Simulation summary

| Crystal | Space group | Functional | Result |
|---|---|---|---|
| Ta2PtPd | Amm2 | WC | D(E) averaged from about 0.2 eV below to about 0.2 eV above E$_{F}$ 1.023 states/eV per atom; average v$_{F}$ 3.256 10⁵ m/s |
| SiGe | P-6m2 | RPA@r2SCAN | E$_{f}$ 0.02 eV/atom |